Pd₂Co₃ in I4/mmm | EAM (force field) | G_H 57.79 GPa | polycrystalline Young's modulus (Hill) 157.2 GPa | stiffness matrix element C11 280.6 GPa | stiffness matrix element C12 122.6 GPa | stiffness matrix element C13 171.1 GPa | stiffness matrix element C33 202.2 GPa
K₆Si₂O₇ in P2₁/c, under biaxial strain of +4.5% in the (100) plane | DFT (PBE) | conduction-band effective mass 0.47 mₑ
YGaP₂ in P4̄m2 | revPBE | orientationally averaged effective hole mass (harmonic average) 0.717 mₑ
Ni₂InAs in Pmn2₁ | DFT-LDA | electronic density of states near the Fermi level (within about 0.2 eV) 0.319 states/eV per atom
Cs6FeCoO5 in Cm | PBE+U | cell volume per atom 26.9 Å^3/atom
V4GaS8 in F-43m | r2SCAN meta-GGA | heat of formation -1.14 eV atom⁻¹
MnFePtCo in P4mm | DFT (PBEsol) (remark: doubtful) | near-E_F spin polarization -40.24 %
Sr₂ZrPbO₆ in P4/m | DFT (PBEsol) | calculated E_g^dir 1.675 eV
CuAlPt2F12 in P-1 | HSE06 hybrid DFT | calculated E_g^dir 1.540 eV
Al₂NP in P3m1, under biaxial strain of +1% in the (0001) plane | AM05 (remark: without LO-TO splitting) | maximum zone-center phonon frequency (no LO-TO splitting) 646 cm^-1
PbZnTe₂ in R3̄m | DFT (PBE) | cell volume per atom 29.1 Å^3/atom
hcp iridium in P6₃/mmc, under biaxial strain of +3% in the (112̄0) plane | LAK (remark: doubtful) | mean magnitude of the group velocity on the Fermi surface 5.154 10⁵ m/s
SrCd₂As₂ in P3̄m1, under biaxial strain of -2.4% in the (0001) plane | DFT (PBEsol) | calculated E_g^dir 0.198 eV
elpasolite caesium silver antimony chloride | DFT (PBEsol) | static relative permittivity 12.7
Al₅P₃As₂ in I4̄m2 | GFN1-xTB (tight binding) | G_H 33.70 GPa | polycrystalline Young's modulus (Hill) 86.92 GPa | stiffness matrix element C11 121.8 GPa | stiffness matrix element C12 30.02 GPa | stiffness matrix element C13 54.34 GPa | stiffness matrix element C33 98.42 GPa
FeCoB₂ in Pmn2₁, under biaxial strain of -1.5% in the (010) plane | SevenNet-0 (machine-learned potential) | energy difference ΔE with respect to the unstrained lattice 3.899 meV per atom | ⟨σ_∥⟩ (tension positive) -5.438 GPa
K₄ZnP₂ in R3̄m, under biaxial strain of +0.5% in the (0001) plane | DFT (PBEsol) | perpendicular strain ε_⊥ along the (0001) normal -0.174 %
MgHg₂SnO₅ in P3m1 | revPBE+D3(BJ) | calculated band gap 0.00 eV
Ba₂SnTiO₆ in P4/mmm, under biaxial strain of +0.5% in the (110) plane | CHGNet 0.3.0 (machine-learned potential) | cell volume per atom 14.0 Å^3/atom
Ga₂AlP₃ in Imm2 | SCAN | calculated band gap 1.97 eV
RuTiSn in P6₃mc, cell parameters taken from CuTiSn | DFT (PBE) | calculated band gap 0.00 eV
antiperovskite Cr3GaN in Pm-3m | SevenNet-0 (machine-learned potential) | speed of sound (longitudinal, polycrystalline) 6.423 km s⁻¹ | transverse acoustic velocity v_T in polycrystalline form 2.700 km s⁻¹ | Debye temperature from elastic constants 406.2 K
cubic indium(III) phosphide in F4̄3m | r2SCAN+D3(BJ) | calculated E_g^dir 1.097 eV; vs expt.: band gap = 1.35 eV (sphalerite, at Γ)
Ni₂NCl in P4̄m2 | PET-OMAD-S (machine-learned potential) | lowest q = 0 optical phonon frequency ν_opt (minus sign if imaginary) 131.9 cm^-1
CoPdSi₂ in P4/mmm | PET-OMat-S (machine-learned potential) | bulk modulus B 166 GPa
monostrontium ruthenate in I4/mcm | RPBE | magnetization M 0.39 Bohr magnetons per atom; vs expt.: SrRuO3 (GdFeO3-type orthorhombic perovskite, Pnma): saturation moment per atom = 0.32 μB (approximate)
GeSnS₂Se₂, isolated sheet | r2SCAN meta-GGA (remark: without LO-TO splitting) | maximum zone-center phonon frequency (no LO-TO splitting) 351 cm^-1
Ti₂Co₁₂P₇ in P6̄ | WC | electronic density of states near the Fermi level (within about 0.4 eV) 0.834 states/eV per atom | largest local magnetic moment (spin contribution) 0.649 μB
Pb2SnTiO6 in P4/mmm | r2SCAN meta-GGA (remark: doubtful: it includes the strain energy of another functional's geometry) | heat of formation -2.06 eV atom⁻¹
NbO in Pm-3m | WC | electronic density of states near the Fermi level (within about 0.2 eV) 0.376 states/eV per atom
Na₃AsSe₄ in I4̄3m | DFT (PBEsol) | stiffness matrix element C44 5.05 GPa | Poisson's ratio (Voigt–Reuss–Hill average) 0.360 | speed of sound (longitudinal, polycrystalline) 2.870 km s⁻¹ | transverse acoustic velocity v_T in polycrystalline form 1.344 km s⁻¹ | Debye temperature from elastic constants 155.7 K
Ag₂MnSnS₄ in I4̄2m | MS2 | largest local magnetic moment (spin contribution) 4.248 μB